Calculated properties

| Crystal | Space group | System | lab value | Theory | Calculated VBM–CBM gap [eV] |
|---|---|---|---|---|---|
| Al3 As2 In1 P2 | Pmm2 | -0.8% uniaxial strain along [100] | - | r2SCAN | 1.39 |
| Al10 Nb1 W1 | P312 | +1.5% biaxial strain in the (0001) plane, other dimensions held | - | PBEsol | 0.00 |
| proustite (Ag3AsS3) | - | -1.5% uniaxial strain along [0001] | unstrained Ag3AsS3 (R3c): band gap = 2.0 eV (approximate) | HSE06@PBE | 1.70 |
| Sc5 Sn3 | P63/mcm | - | - | PBEsol | 0.00 |
| La1 O8 Si2 Ta1 | I-4m2 | - | - | HSE06 | 4.52 |
| Cl1 Cu3 S3 Te1 | R3m | - | - | LDA | 0.51 |
| MgPbSSe | R3m | -1.6% biaxial strain in the (11-20) plane | - | PBEsol | 0.62 |
| alpha-quartz SiO2 | P3221 | +1.6% biaxial strain in the (0001) plane | unstrained SiO2 (quartz, P3121): band gap = 9.0 eV (approximate) | GW (G0W0 from PBE) | 8.64 |
| S3 Se1 Zn4 | P3m1 | -1% uniaxial strain along [0001] | - | HSE06@PBE | 3.00 |
| Ge1 N8 Si5 | Cc | +2% biaxial strain in the (001) plane | - | PBE | 3.89 |
| Nb2CO | P-6m2 | +4.5% shear strain between [11-20] and [1-100] | - | WC | 0.00 |
| ZnSiCl6 | P-3 | - | - | HSE06 | 2.97 |